First-principles data

[PBEsol] PbN3Br (P21/m): atomic volume = 18 Å^3/atom
[PBEsol] Ca4AgCuN2 (Amm2), (010) surface, 8.8 Å film: E_surf = 1.1 J m-2
[PBEsol] V3Ag2SbS6 (P31m), P substituting for S (3-fold site), 1 in 18: substitution energy = 1.3 eV
[r2SCAN+rVV10] TaFeSr2O6(010) surface (P21/c), slab thickness = 5.6 Å (remark: not the ground state): maximum local spin moment = 3.777 Bohr magnetons
[GAM] VWS3Se (P3m1), neutral native Se interstitial, supercell size: 36 atoms, reference: pure elements (remark: doubtful: it includes the strain energy of another functional's geometry): formation energy E_f = 2.6 eV
[PBEsol] Li6TaNbO8 (Pm): average distance from Nb to its 4 nearest neighbors = 1.855 angstrom, average distance from Ta to its 4 nearest neighbors = 1.863 angstrom
[HSE06@PBE] AuYO2(10-10) surface (P63/mmc), slab thickness = 12.2 Å: electron affinity χ = 2.6 eV
[r2SCAN] GaMnCa2O5 (Cm), P at the O position (next to 1 Ga), substitution level 1/20: lattice parameter a = 7.738 angstrom, lattice parameter b = 15.04 angstrom, lattice constant c = 5.357 angstrom, mean separation between the doped site and its nearest neighbour (NN) = 2.185 angstrom, relative change in volume per atom = 2.631 %